DFT results

At the r²SCAN+rVV10 with HSE06 band edges level, Cl incorporated on the Se sublattice in monoclinic arsenic triselenide [C2/m] (4i Wyckoff site, 3 As neighbours, mean distance 2.62 Å) (remark: this method missed its lab check) shows a highest stable charge of 1 e and a lowest stable charge of -1 e.
At the DD-RSH-CAM level, Cr in an interstitial position in hexagonal boron nitride (remark: a lower state may be missing; this method missed its lab check) shows a highest stable charge of 2 e and a lowest stable charge of -1 e.
According to DD-RSH-CAM, Zn on Y's site in cubic Y2O3 [Ia-3] (on the 24d site with 6 O neighbours at a mean 2.28 Å) (remark: a further charge may be stable; this method missed its lab check) has a highest stable charge of 2 e.
According to DD-RSH-CAM, H in an interstitial position in tetragonal GeSi₃ [P4̄m2] (ordered alloy) (remark: a lower state may be missing; this method missed its lab check) has a highest stable charge of 1 e and a lowest stable charge of -1 e.